First-principles data

## BaMgPd2Zn2 (space group No. 164)
DFT (r2SCAN) results
formation energy per atom: -0.54 eV/atom

## Al2CTe (space group P-4m2)
PET-OMAD-S (machine-learned potential) results
compression modulus: 91 GPa

## CuIn2PSe2 (space group I-4m2)
BLYP+SOC results
compression modulus: 45 GPa

## MnNiO2 (space group Cmmm)
DFT-PBEsol results
lowest optical phonon frequency at Γ (imaginary shown as negative): -83.90 cm⁻¹

## Ga4InSb5 (space group No. 160)
DFT (r2SCAN) results
formation energy per atom: -0.21 eV/atom

## CaO4Ru (space group No. 88)
r2SCAN+rVV10 results
calculated minimum vertical band gap: 0.868 eV

## AgInO8Te2 (space group No. 12)
DFT (LDA) results
remark: doubtful: it includes the strain energy of another functional's geometry
formation energy per atom: -1.07 eV/atom

## PdS4Si (space group No. 12)
rVV10 results
lowest optical phonon frequency at Γ (imaginary shown as negative): 160.2 cm⁻¹

## Si7Sn (space group No. 8), +1.6% equibiaxial strain in (001)
DFT (r2SCAN) results
strain energy per atom: 6.121 meV/atom
mean biaxial stress (tension positive): 2.765 GPa

## Cd3S2Te4Zn3 (space group No. 156), +1.12% shear, axes [1-100] and [0001]
CAM-B3LYP results
calculated band gap: 3.38 eV

## La3S4Y (space group No. 65)
PET-OMAD-S (machine-learned potential) results
volume: 23.4 Å3/atom

## Cd3PbS2Se2 (space group No. 5)
MS1 results
volume: 29.6 Å3/atom